Simulation summary

Ca2CuGe in Amm2 by DFT (PBE) -> cell volume per atom 25 Å^3/atom
Zn₄Cd₄STe₇ in #8, +1% (100) biaxial strain by Stillinger-Weber (force field) -> cell volume per atom 30 Å^3/atom
Mo₅W in #123, ε_[001] = -0.8%, uniaxial by DFT (LDA) -> cell volume per atom 15 Å^3/atom
ordered Hg₀.₅Zn₀.₅S in #156, +2% (112̄0) biaxial strain by DFT (r2SCAN) -> cell volume per atom 23 Å^3/atom